DFT results

- Rb6SnBr8 in R-3: r2SCAN+rVV10 electron density of states mass 6.0 m_e, effective density of conduction states at 300 K 3.7e+20 per cm³, distance to the next conduction band 0.06 eV, hole mass 13 m_e, hole density of states mass 7.0 m_e, effective density of valence states at 300 K 4.6e+20 per cm³
- KNa2LiH4 in Cmcm: DFT-r2SCAN electron density of states mass 0.65 m_e, effective density of conduction states at 300 K 1.3e+19 per cm³, distance to the next conduction band 0.30 eV, hole mass 2.2 m_e, hole density of states mass 4.0 m_e, effective density of valence states at 300 K 2e+20 per cm³